Relaxed structures from a DFT study of the Cd vacancy at the Te core of the 30° Shockley partial in CdTe (F-43m)

They can include metastable forms and reference structures, such as a clean host or a free molecule. Learned potentials proposed many of the starting structures, and made any amorphous part.

The defect in the dipole's cell (Cd287Te288), relaxed in r2SCAN:
575
Lattice="24.8616 -22.7179 1.0841 23.4425 22.7179 -1.3517 0 0 18.5481" pbc="T T T"
Te 14.407 10.84 -0.656
Cd 33.185 11.883 -0.679
Te 30.526 10.891 -0.558
Te 19.819 7.057 -0.48
Te 27.891 7.087 -0.454
Cd 30.545 8.064 -0.532
Te 22.484 10.849 -0.487
Cd 17.091 11.769 -0.547
Cd 25.158 11.806 -0.491
Te 17.122 14.633 -0.548
Te 25.183 14.648 -0.471
Cd 19.814 15.561 -0.472
Cd 27.862 15.621 -0.521
Cd 27.955 4.255 -0.355
Cd 22.489 8 -0.444
Te 19.879 18.413 -0.393
Te 27.93 18.457 -0.444
Cd 22.576 19.373 -0.375
Te 30.874 -0.512 -0.124
Cd 25.507 0.467 -0.127
Cd 33.483 0.514 -0.128
Te 28.422 -4.27 0.075
Te 20.351 -4.247 0.139
Cd 31.099 -3.353 0.115
Cd 23.01 -3.309 0.068
Te 33.913 -8.041 0.247
Te 36.619 -4.208 0.207
Te 17.759 -8.02 0.344
Cd 36.598 -7.096 0.329
Cd 15.012 -3.184 0.306
Cd 12.374 -6.954 0.551
Te 12.309 -4.135 0.567
Cd 39.329 -3.382 0.607
Te 9.735 -8.018 0.713
Cd 7.173 -3.269 0.81
Te 7.442 -0.439 0.827
Te 39.595 -0.501 0.908
Te 47.584 -0.5 0.866
Cd 44.941 0.476 0.92
Cd 4.763 0.478 1.015
Te 4.926 3.315 1.311
Cd 7.659 4.209 1.301
Cd 39.958 4.384 1.323
Te 7.678 7.072 1.442
Te 39.934 7.186 1.405
Cd 37.235 0.76 1.572
Te 37.257 3.516 1.637
Cd 10.38 7.988 1.589
Cd 34.54 8.142 1.621
Te 34.534 10.952 1.632
Te 13.139 3.207 1.683
Te 15.772 7.054 1.749
Cd 13.071 11.792 1.654
Cd 15.794 4.184 1.803
Te 31.905 7.119 1.783
Cd 18.45 7.985 1.827
Te 18.449 10.845 1.778
Te 26.506 10.864 1.826
Cd 21.13 11.782 1.828
Cd 29.173 11.832 1.764
Te 21.162 14.634 1.843
Te 29.179 14.663 1.795
Te 21.259 3.298 1.95
Cd 31.935 4.298 1.869
Te 23.86 7.074 1.881
Cd 26.526 8.027 1.862
Cd 23.846 15.589 1.85
Te 23.916 18.432 1.929
Cd 26.605 19.414 1.882
Te 29.311 3.292 1.971
Cd 23.923 4.232 1.977
Te 18.775 -0.467 2.176
Te 26.866 -0.494 2.2
Te 34.871 -0.502 2.202
Cd 13.664 0.358 2.151
Cd 21.432 0.463 2.161
Cd 29.513 0.465 2.179
Cd 24.417 -18.445 2.443
Te 24.376 -4.256 2.393
Te 32.495 -4.271 2.448
Cd 18.967 -3.282 2.437
Cd 27.046 -3.329 2.382
Te 21.726 -19.415 2.511
Te 24.48 -15.608 2.529
Cd 27.171 -14.661 2.508
Te 27.183 -11.819 2.529
Cd 29.875 -10.898 2.55
Te 21.779 -8.024 2.545
Te 29.854 -8.047 2.503
Cd 24.453 -7.089 2.491
Cd 35.183 -3.373 2.49
Cd 19.18 -14.604 2.621
Te 35.247 -11.861 2.641
Cd 21.826 -10.85 2.57
Cd 32.541 -7.136 2.561
Te 16.32 -4.254 2.596
Te 19.146 -11.787 2.666
Te 37.944 -8.048 2.663
Cd 16.4 -7.067 2.658
Cd 13.759 -10.795 2.819
Te 13.715 -7.978 2.848
Cd 40.641 -7.152 2.853
Te 40.698 -4.282 2.925
Cd 8.405 -7.074 3.043
Cd 43.415 -3.364 3.013
Cd 11.1 -3.246 3.014
Te 8.431 -4.253 3.131
Te 43.597 -0.514 3.227
Cd 8.606 0.547 3.247
Cd 40.986 0.516 3.234
Te 3.352 -0.463 3.33
Te 11.207 -0.457 3.399
Cd 0.689 0.476 3.421
Te 41.195 3.32 3.621
Te 8.966 3.35 3.675
Cd 38.587 8.149 3.725
Cd 11.733 4.194 3.916
Te 11.708 7.058 3.933
Te 35.907 7.22 3.928
Cd 35.859 4.425 3.966
Te 14.41 10.837 3.986
Cd 33.176 11.876 3.961
Cd 14.408 7.96 4.063
Cd 30.541 8.059 4.104
Te 30.519 10.885 4.079
Cd 17.094 11.768 4.093
Cd 25.156 11.804 4.146
Te 17.126 14.633 4.089
Cd 27.848 15.614 4.121
Te 17.219 3.296 4.17
Te 33.29 3.322 4.193
Te 19.82 7.078 4.163
Te 27.887 7.083 4.181
Cd 22.496 8.008 4.195
Te 22.48 10.853 4.151
Te 25.172 14.644 4.168
Cd 19.82 15.563 4.163
Te 19.89 18.416 4.242
Te 27.894 18.448 4.201
Te 25.298 3.293 4.307
Cd 19.887 4.231 4.261
Cd 27.95 4.251 4.28
Cd 22.589 19.381 4.253
Te 22.825 -0.476 4.493
Te 30.874 -0.511 4.51
Cd 25.483 0.461 4.494
Cd 33.483 0.517 4.507
Te 14.922 -0.477 4.625
Cd 17.558 0.488 4.56
Te 25.744 -19.407 4.747
Cd 28.45 -18.46 4.721
Te 28.422 -4.271 4.708
Cd 31.098 -3.352 4.75
Cd 22.997 -3.305 4.696
Cd 20.44 -18.429 4.839
Te 28.508 -15.614 4.816
Cd 31.214 -14.699 4.848
Cd 25.841 -10.876 4.848
Te 25.809 -8.037 4.81
Cd 28.489 -7.116 4.814
Te 20.334 -4.244 4.754
Te 36.617 -4.212 4.845
Te 20.477 -15.601 4.929
Cd 23.162 -14.649 4.853
Te 23.159 -11.816 4.883
Te 31.222 -11.84 4.87
Te 33.914 -8.055 4.89
Cd 20.416 -7.069 4.856
Cd 15.018 -3.274 4.939
Cd 33.919 -10.928 4.966
Cd 17.796 -10.832 4.986
Te 17.746 -8.014 4.977
Cd 36.595 -7.1 4.967
Te 15.111 -11.756 5.124
Cd 12.415 -7.08 5.224
Cd 39.327 -3.384 5.244
Te 12.381 -4.272 5.316
Te 9.733 -8.027 5.354
Cd 7.132 -3.284 5.464
Te 39.589 -0.503 5.543
Te 47.627 -0.491 5.468
Cd 44.975 0.471 5.542
Te 7.263 -0.45 5.566
Cd 4.621 0.497 5.705
Cd 12.491 0.33 5.927
Te 4.898 3.327 5.968
Cd 7.625 4.247 6.009
Cd 39.957 4.382 5.95
Te 39.932 7.184 6.021
Te 7.671 7.098 6.105
Cd 37.23 0.761 6.204
Te 13.034 3.18 6.246
Te 37.256 3.515 6.27
Cd 10.397 7.942 6.285
Cd 34.539 8.131 6.257
Te 34.535 10.94 6.265
Cd 13.065 11.787 6.294
Te 15.739 6.973 6.391
Te 31.903 7.113 6.418
Te 18.432 10.815 6.417
Cd 29.17 11.825 6.404
Te 29.171 14.655 6.433
Cd 15.754 4.075 6.471
Cd 31.934 4.292 6.504
Te 23.861 7.077 6.519
Cd 18.408 7.948 6.473
Cd 26.528 8.025 6.499
Te 26.502 10.861 6.464
Cd 21.111 11.764 6.467
Te 21.148 14.617 6.482
Cd 23.83 15.578 6.49
Cd 26.581 19.399 6.533
Te 21.27 3.3 6.597
Te 29.31 3.288 6.604
Cd 23.933 4.237 6.619
Te 23.895 18.423 6.571
Te 26.859 -0.495 6.821
Te 34.868 -0.503 6.837
Cd 21.508 0.47 6.827
Cd 29.508 0.461 6.809
Te 18.865 -0.474 6.895
Te 24.372 -4.255 7.015
Cd 27.043 -3.329 7.013
Te 21.732 -19.417 7.145
Cd 24.424 -18.449 7.071
Cd 27.175 -14.669 7.136
Te 29.852 -8.049 7.139
Cd 24.449 -7.089 7.121
Te 32.493 -4.27 7.083
Cd 35.182 -3.374 7.127
Cd 18.98 -3.301 7.075
Te 24.483 -15.612 7.162
Te 27.182 -11.824 7.165
Cd 21.824 -10.85 7.2
Cd 29.873 -10.903 7.184
Te 21.775 -8.024 7.17
Cd 32.537 -7.134 7.194
Cd 19.179 -14.606 7.253
Te 35.251 -11.894 7.295
Te 19.144 -11.789 7.292
Te 37.942 -8.054 7.301
Cd 16.41 -7.054 7.306
Te 16.333 -4.246 7.272
Cd 13.771 -10.835 7.468
Te 13.747 -8.025 7.532
Cd 40.64 -7.156 7.489
Te 40.697 -4.286 7.559
Cd 43.412 -3.363 7.642
Cd 11.072 -3.223 7.642
Cd 8.399 -7.087 7.685
Te 8.417 -4.269 7.77
Te 43.599 -0.511 7.843
Cd 8.644 0.434 7.891
Cd 40.988 0.521 7.861
Te 3.296 -0.477 8.024
Cd 0.644 0.478 8.078
Te 11.213 -0.51 8.236
Te 8.938 3.274 8.332
Te 41.191 3.325 8.254
Cd 38.596 8.104 8.359
Cd 11.722 3.98 8.622
Cd 35.856 4.414 8.603
Te 11.719 6.911 8.594
Te 35.906 7.208 8.564
Te 14.398 10.807 8.618
Cd 33.182 11.859 8.596
Cd 14.38 7.926 8.696
Cd 30.544 8.053 8.74
Te 30.521 10.878 8.714
Cd 17.079 11.75 8.729
Te 17.114 14.617 8.726
Te 17.188 3.236 8.823
Te 33.286 3.316 8.83
Te 19.807 7.054 8.796
Te 27.889 7.082 8.818
Cd 22.48 7.995 8.83
Te 22.471 10.842 8.787
Cd 25.146 11.796 8.782
Te 25.164 14.637 8.805
Cd 19.805 15.552 8.799
Cd 27.841 15.607 8.757
Te 27.89 18.441 8.844
Te 25.309 3.293 8.945
Cd 19.843 4.201 8.892
Cd 27.958 4.251 8.918
Te 19.869 18.406 8.878
Cd 22.563 19.372 8.891
Te 30.867 -0.514 9.144
Cd 25.522 0.463 9.138
Cd 33.477 0.511 9.143
Te 14.8 -0.507 9.196
Te 22.872 -0.481 9.152
Cd 17.419 0.379 9.215
Te 28.416 -4.271 9.343
Cd 23.018 -3.312 9.334
Te 25.725 -19.406 9.392
Cd 28.427 -18.452 9.373
Te 25.803 -8.036 9.444
Cd 28.485 -7.118 9.45
Te 20.362 -4.257 9.388
Cd 31.093 -3.354 9.386
Cd 20.438 -18.429 9.469
Te 28.496 -15.607 9.46
Cd 31.197 -14.684 9.507
Cd 23.161 -14.647 9.484
Te 23.153 -11.813 9.517
Te 31.217 -11.829 9.512
Cd 25.837 -10.876 9.48
Te 33.913 -8.046 9.524
Cd 20.431 -7.08 9.496
Te 36.619 -4.209 9.48
Te 20.474 -15.6 9.563
Cd 33.914 -10.915 9.594
Cd 17.806 -10.843 9.622
Te 17.763 -8.026 9.613
Cd 36.596 -7.097 9.602
Cd 15.044 -3.23 9.649
Te 15.134 -11.805 9.755
Cd 12.408 -7.066 9.871
Cd 39.329 -3.381 9.879
Te 9.736 -8.046 9.987
Te 12.382 -4.268 9.959
Cd 7.131 -3.292 10.106
Te 47.576 -0.499 10.107
Te 39.598 -0.501 10.176
Cd 44.933 0.476 10.178
Te 7.271 -0.462 10.259
Cd 4.628 0.492 10.365
Te 4.889 3.323 10.61
Cd 39.957 4.38 10.592
Cd 7.623 4.224 10.659
Te 7.667 7.081 10.74
Te 39.931 7.181 10.674
Cd 37.234 0.756 10.839
Te 37.256 3.511 10.908
Cd 10.387 7.951 10.87
Cd 34.537 8.116 10.895
Te 34.534 10.924 10.904
Cd 13.065 11.783 10.923
Te 13.105 3.101 11.013
Te 15.751 7.01 11.03
Cd 29.165 11.808 11.036
Cd 15.762 4.133 11.119
Cd 31.935 4.286 11.143
Te 31.9 7.106 11.057
Cd 18.425 7.959 11.109
Cd 26.525 8.018 11.134
Te 18.434 10.823 11.053
Te 26.495 10.853 11.098
Cd 21.114 11.766 11.104
Te 21.142 14.619 11.118
Te 29.159 14.635 11.067
Cd 23.824 15.575 11.125
Te 21.27 3.303 11.223
Te 29.31 3.286 11.245
Te 23.859 7.074 11.152
Te 23.875 18.419 11.205
Cd 26.558 19.397 11.163
Cd 23.932 4.235 11.25
Te 18.898 -0.496 11.499
Te 26.867 -0.495 11.475
Te 34.868 -0.503 11.473
Cd 21.525 0.48 11.463
Cd 29.514 0.46 11.453
Cd 24.408 -18.441 11.713
Te 24.376 -4.256 11.663
Te 32.491 -4.27 11.719
Cd 19.028 -3.312 11.719
Cd 27.046 -3.33 11.653
Cd 13.92 0.354 11.695
Te 21.718 -19.415 11.783
Te 24.475 -15.605 11.8
Cd 27.166 -14.658 11.779
Te 27.177 -11.816 11.802
Cd 21.823 -10.852 11.842
Cd 29.87 -10.899 11.829
Te 21.778 -8.025 11.818
Te 29.849 -8.046 11.777
Cd 24.451 -7.091 11.763
Cd 32.536 -7.134 11.832
Cd 35.18 -3.374 11.762
Cd 19.177 -14.609 11.891
Te 35.248 -11.889 11.915
Te 19.143 -11.792 11.937
Te 37.941 -8.056 11.934
Te 16.392 -4.284 11.903
Cd 16.428 -7.093 11.954
Cd 13.785 -10.903 12.089
Te 13.778 -8.097 12.123
Cd 40.638 -7.158 12.125
Te 40.694 -4.287 12.197
Cd 8.39 -7.131 12.314
Cd 43.409 -3.364 12.285
Te 8.396 -4.314 12.41
Cd 11.097 -3.438 12.359
Te 43.596 -0.513 12.494
Cd 40.985 0.517 12.506
Te 3.233 -0.479 12.644
Cd 8.468 0.501 12.646
Cd 0.591 0.487 12.704
Te 41.188 3.321 12.897
Te 9.005 3.29 12.958
Cd 38.594 8.121 13.01
Te 11.055 -0.63 13.056
Cd 35.86 4.415 13.242
Te 11.71 7.01 13.208
Te 35.907 7.21 13.206
Cd 33.175 11.843 13.234
Cd 11.824 4.129 13.338
Cd 14.393 7.956 13.338
Te 14.404 10.834 13.255
Te 19.82 7.068 13.434
Cd 30.54 8.046 13.379
Te 22.474 10.846 13.424
Te 30.514 10.871 13.352
Cd 17.088 11.763 13.367
Cd 25.149 11.791 13.42
Te 17.12 14.628 13.363
Te 25.155 14.63 13.441
Cd 19.812 15.559 13.439
Cd 27.831 15.586 13.392
Te 17.219 3.264 13.451
Te 33.289 3.318 13.47
Cd 19.866 4.216 13.527
Te 27.885 7.079 13.456
Cd 22.492 8 13.468
Te 19.875 18.412 13.519
Te 27.854 18.418 13.47
Cd 22.571 19.379 13.536
Te 25.302 3.293 13.582
Cd 27.953 4.248 13.556
Te 22.857 -0.477 13.806
Te 30.874 -0.511 13.787
Cd 17.493 0.403 13.783
Cd 25.508 0.464 13.784
Cd 33.484 0.513 13.782
Te 25.716 -19.401 14.028
Cd 28.419 -18.442 14.009
Te 28.419 -4.268 13.984
Cd 31.096 -3.352 14.024
Cd 23.017 -3.308 13.979
Cd 20.433 -18.428 14.111
Te 28.496 -15.6 14.096
Cd 31.209 -14.7 14.15
Cd 23.157 -14.646 14.125
Te 31.219 -11.841 14.15
Cd 25.836 -10.874 14.122
Te 25.805 -8.035 14.085
Cd 20.431 -7.074 14.142
Cd 28.485 -7.113 14.088
Te 20.362 -4.252 14.057
Te 36.616 -4.212 14.116
Te 20.472 -15.6 14.203
Te 23.153 -11.813 14.158
Cd 33.916 -10.929 14.228
Te 33.913 -8.055 14.158
Cd 36.594 -7.1 14.237
Cd 15.105 -3.157 14.184
Te 14.877 -0.384 14.191
Cd 17.801 -10.85 14.267
Te 17.767 -8.034 14.271
Te 15.121 -11.786 14.424
Cd 12.448 -7.235 14.471
Te 12.547 -4.442 14.525
Cd 39.326 -3.384 14.517
Te 9.736 -8.062 14.622
Cd 7.085 -3.33 14.725
Te 39.593 -0.503 14.818
Te 47.592 -0.494 14.77
Cd 44.945 0.472 14.826
Te 7.071 -0.5 14.879
Cd 4.473 0.542 14.996
Te 4.899 3.342 15.239
Cd 39.957 4.381 15.233
Cd 7.668 4.19 15.286
Te 39.933 7.183 15.316
Te 7.678 7.056 15.382
Cd 37.234 0.759 15.482
Te 37.256 3.514 15.549
Cd 10.393 7.953 15.529
Cd 34.54 8.127 15.534
Te 34.537 10.936 15.547
Te 13.125 3.034 15.559
Cd 13.064 11.791 15.562
Cd 15.691 4.132 15.707
Te 15.765 7.022 15.657
Te 31.903 7.112 15.696
Cd 18.433 7.971 15.744
Te 18.443 10.834 15.69
Te 26.505 10.862 15.737
Cd 21.123 11.773 15.743
Cd 29.173 11.825 15.676
Te 29.178 14.655 15.7
Cd 31.935 4.292 15.781
Te 23.864 7.077 15.792
Cd 26.529 8.026 15.774
Te 21.151 14.625 15.757
Cd 23.834 15.579 15.767
Te 23.891 18.422 15.847
Cd 26.578 19.391 15.809
Te 11.321 -0.543 15.862
Te 21.27 3.301 15.865
Te 29.311 3.289 15.882
Cd 23.93 4.237 15.891
Te 26.867 -0.493 16.114
Te 34.87 -0.503 16.113
Cd 21.483 0.472 16.114
Cd 29.515 0.463 16.091
Te 18.846 -0.468 16.168
Te 24.379 -4.255 16.306
Cd 27.048 -3.328 16.295
Te 21.717 -19.416 16.422
Cd 24.405 -18.441 16.353
Te 24.474 -15.605 16.439
Cd 27.166 -14.662 16.418
Te 27.179 -11.818 16.44
Te 29.851 -8.044 16.412
Cd 24.454 -7.089 16.403
Te 32.493 -4.269 16.356
Cd 35.182 -3.374 16.4
Cd 18.989 -3.284 16.367
Cd 19.18 -14.61 16.534
Cd 21.825 -10.851 16.482
Cd 29.869 -10.896 16.459
Te 21.781 -8.024 16.461
Cd 32.538 -7.132 16.464
Te 16.348 -4.244 16.533
Te 35.248 -11.885 16.559
Te 19.147 -11.793 16.579
Te 37.941 -8.049 16.572
Cd 16.411 -7.046 16.579
Cd 11.099 -3.286 16.667
Cd 13.777 -10.851 16.766
Te 13.757 -8.042 16.835
Cd 40.639 -7.154 16.763
Te 40.695 -4.284 16.835
Cd 8.407 -7.09 16.945
Cd 43.41 -3.362 16.923
Cd 8.801 0.416 16.939
Te 8.437 -4.269 17.008
Te 43.595 -0.512 17.136
Cd 40.984 0.519 17.143
Te 3.256 -0.486 17.331
Cd 0.613 0.486 17.377
Te 41.19 3.323 17.536
Te 9.058 3.222 17.578
Cd 38.594 8.123 17.649
Cd 11.848 4.101 17.774
Te 35.907 7.215 17.844
Cd 35.858 4.42 17.881
Te 11.727 6.992 17.857
Cd 14.402 7.963 17.954
Te 17.183 3.269 18.06
Te 33.289 3.32 18.108
Te 25.305 3.296 18.22
Cd 19.844 4.198 18.161
Te 14.637 -0.496 18.262
Te 22.856 -0.48 18.436
Cd 17.272 0.414 18.4
Cd 28.429 -18.449 18.646
Te 25.725 -19.4 18.663
Te 28.497 -15.605 18.734
Te 25.808 -8.035 18.724
Cd 28.489 -7.115 18.726
Cd 20.435 -18.429 18.751
Te 20.476 -15.601 18.844
Cd 31.201 -14.686 18.765
Cd 23.16 -14.647 18.766
Te 23.157 -11.813 18.797
Te 31.218 -11.831 18.78
Cd 25.839 -10.875 18.76
Cd 20.426 -7.069 18.779
Cd 33.913 -10.909 18.859
Cd 17.804 -10.836 18.902
Te 15.129 -11.784 19.067
